Computed values

## Pd2 S1 Sc6 (P2$_1$/c, #14)
r2SCAN results
magnetic moment per atom: 0.17 Bohr magnetons per atom

## Hf3ZrSn2C2 (P3m1)
r2SCAN results
ε$_2$ at 0.5 eV excluding the intraband (Drude) term: 21
ε$_2$ at 0.75 eV excluding the intraband (Drude) term: 25
ε$_2$ at 1 eV excluding the intraband (Drude) term: 22
ε$_2$ at 1.25 eV excluding the intraband (Drude) term: 19
ε$_2$ at 1.5 eV excluding the intraband (Drude) term: 17
ε$_2$ at 2 eV excluding the intraband (Drude) term: 16